{"compound": "Zr2TiSnO8", "space_group": "C222", "method": "mBJ", "effective mass of electrons [m₀]": 3.85}
{"compound": "Pb6S5Te", "space_group": "C2/m", "method": "r²SCAN", "remark": "doubtful", "effective mass of electrons [m₀]": 0.17}
{"compound": "MgAl2Se2Te2", "space_group": "C2, no. 5", "method": "GGA-PBEsol", "effective mass of electrons [m₀]": 0.29}
{"compound": "LaCrCl5F", "space_group": "I4mm", "method": "r2SCAN+rVV10", "remark": "doubtful", "effective mass of electrons [m₀]": 1.04}
{"compound": "W2S3Se", "space_group": "Cm, no. 8", "system": "isolated sheet, N = 2 layers", "method": "optB88-vdW", "remark": "doubtful", "effective mass of electrons [m₀]": 0.43}
{"compound": "AgSnCl3", "space_group": "R-3, no. 148", "method": "MGGAC", "effective mass of electrons [m₀]": 0.72}
{"compound": "B5P2AsBi2", "space_group": "P1", "method": "PBEsol+D3(BJ)", "effective mass of electrons [m₀]": 0.26}
{"compound": "SrB2C2", "space_group": "I4/mcm, no. 140", "method": "HSE", "effective mass of electrons [m₀]": 0.76}
{"compound": "Sn3S4Se2", "space_group": "R3, no. 146", "system": "isolated sheet, 1L", "method": "r2SCAN+D3(BJ)", "effective mass of electrons [m₀]": 0.35}
{"compound": "AlPSiS", "space_group": "P3m1, no. 156", "method": "HSE06+D3", "effective mass of electrons [m₀]": 0.55}
{"compound": "Zn3STe2", "space_group": "Cc, no. 9", "method": "vdW-DF-cx", "effective mass of electrons [m₀]": 0.11}
{"compound": "La8Te3S9", "space_group": "C2, no. 5", "method": "r²SCAN", "effective mass of electrons [m₀]": 0.76}
{"compound": "Mg3SnSTeSe2", "space_group": "Cm", "method": "GGA-PBEsol", "effective mass of electrons [m₀]": 0.31}
{"compound": "AgSbHF5", "space_group": "I4mm, no. 107", "method": "WC", "effective mass of electrons [m₀]": 0.40}
{"compound": "RbNaMgO2", "space_group": "C2/c, no. 15", "method": "LDA", "effective mass of electrons [m₀]": 0.34}
{"compound": "HfPtS3Se", "space_group": "Pm", "system": "sheet, 1 layer", "method": "rVV10", "effective mass of electrons [m₀]": 0.39}